{"formula": "hexagonal La₅Bi₃ (10-11)", "sg": "P6₃/mcm", "case": "terminated by Bi over La", "xc": "r2SCAN+rVV10", "E_vac − EF [eV]": 3.04}
{"formula": "Ti2ZnC", "sg": "P63/mmc", "case": "(10-11) surface, ending in Zn over Ti and C", "xc": "r2SCAN", "E_vac − EF [eV]": 3.49}
{"formula": "orthorhombic Sc₃CuO (001)", "sg": "Cmcm", "case": "terminated by a half layer of O over Sc", "xc": "r2SCAN", "E_vac − EF [eV]": 3.22}
{"formula": "tetragonal holmium nickel borocarbide (101)", "sg": "I4/mmm", "case": "terminated by a half layer of Ho over Ni", "xc": "r2SCAN", "E_vac − EF [eV]": 2.64}
{"formula": "tetragonal Cu₂ZnGaTe₄ (110)", "sg": "I-42m", "case": "terminated by Cu₂Te₂ over ZnGaTe₂", "xc": "r2SCAN+rVV10", "E_vac − EF [eV]": 5.33}
{"formula": "monoclinic ordered Hf₀.₇₅Ti₀.₂₅Si (100)", "sg": "Pm", "case": "terminated by HfSi over HfSi and TiSi", "xc": "r2SCAN", "E_vac − EF [eV]": 3.66}
{"formula": "Zr2TiTe6", "sg": "C2/m", "case": "(20-1) surface, ending in 3 Te over Zr2Ti", "xc": "r2SCAN+rVV10", "E_vac − EF [eV]": 5.05}
{"formula": "Sc3Si5", "sg": "Fdd2", "case": "(101) surface, ending in 2 Si over Sc", "xc": "r2SCAN", "E_vac − EF [eV]": 4.10}
{"formula": "cubic GaMo₄Se₈ (311)", "sg": "F-43m", "case": "terminated by Mo (out of GaMo) over 2 Se and Mo", "xc": "r2SCAN", "E_vac − EF [eV]": 4.06}
{"formula": "orthorhombic YCr₆Ge₆ (100)", "sg": "Amm2", "case": "terminated by a half layer of YGe₂ over 3 Cr", "xc": "r2SCAN", "E_vac − EF [eV]": 4.08}
{"formula": "cubic Mn₃AlC (100)", "sg": "Pm-3m", "case": "terminated by MnAl over Mn₂C", "xc": "r2SCAN", "E_vac − EF [eV]": 4.19}
{"formula": "monoclinic YMn₈Fe₄ (001)", "sg": "Cm", "case": "terminated by 2 Fe over Y", "xc": "r2SCAN", "E_vac − EF [eV]": 3.38}
{"formula": "monoclinic Ag₂Mn₃V₃O₁₂ (110)", "sg": "C2/c", "case": "terminated by a half layer of Ag over 2 O", "xc": "r2SCAN", "E_vac − EF [eV]": 5.32}
{"formula": "tetragonal Pd₈Al₂₁ (100)", "sg": "I4₁/a", "case": "terminated by Al over Al and PdAl₃", "xc": "r2SCAN", "E_vac − EF [eV]": 4.35}
{"formula": "orthorhombic Ti₃SiC (010)", "sg": "Cmcm", "case": "terminated by 2 Ti over Ti", "xc": "r2SCAN", "E_vac − EF [eV]": 3.80}
{"formula": "orthorhombic Ti₃CuO (001)", "sg": "Cmcm", "case": "terminated by Ti over O", "xc": "r2SCAN", "E_vac − EF [eV]": 3.55}